crystal; symmetry; functional; ΔE_coh (DMC − DFT) [eV/atom]
β-TeO₃; -; diffusion Monte Carlo on cohesion (with LDA's fixed nodes, against r²SCAN); -0.40
senarmontite (Sb₂O₃); -; diffusion Monte Carlo on cohesion (with LDA's fixed nodes, against r²SCAN); 0.00
calcium magnesium fluoride (CaMgF₄); #15; diffusion Monte Carlo on cohesion (with LDA's fixed nodes, against r²SCAN); -0.08
KIO₂F₂; #29; diffusion Monte Carlo on cohesion (with LDA's fixed nodes, against r²SCAN); -0.12
AlTeI; #58; diffusion Monte Carlo on cohesion (with LDA's fixed nodes, against r²SCAN); 0.09
P₃N₃Br₃F₃; #36; diffusion Monte Carlo on cohesion (with LDA's fixed nodes, against r²SCAN+rVV10); -0.11
calcium beryllium oxide (Ca₁₂Be₁₇O₂₉); #216; diffusion Monte Carlo on cohesion (with LDA's fixed nodes, against r²SCAN); -0.20
ordered MgTe₀.₂₅Se₀.₇₅; #121; diffusion Monte Carlo on cohesion (with LDA's fixed nodes, against r²SCAN+rVV10); -0.12
double perovskite Sr₂AlSbO₆; -; diffusion Monte Carlo on cohesion (with LDA's fixed nodes, against r²SCAN); 0.02
alpha-B; -; diffusion Monte Carlo on cohesion (with LDA's fixed nodes, against r²SCAN+rVV10); -0.29
scandium oxide (Sc₂O₃); #167; diffusion Monte Carlo on cohesion (with LDA's fixed nodes, against r²SCAN); -0.10
Li₃BN₂; #14; diffusion Monte Carlo on cohesion (with LDA's fixed nodes, against r²SCAN); -0.01
hexagonal Li₃P; #194; diffusion Monte Carlo on cohesion (with LDA's fixed nodes, against r²SCAN); 0.03
Cs₂Ba(SeO₃)₂; #166; diffusion Monte Carlo on cohesion (with LDA's fixed nodes, against r²SCAN); -0.08
NaAlS2; I-42d; diffusion Monte Carlo on cohesion (with LDA's fixed nodes, against r²SCAN+rVV10); -0.08
two-layer pseudowollastonite (CaSiO₃); -; diffusion Monte Carlo on cohesion (with LDA's fixed nodes, against r²SCAN); -0.07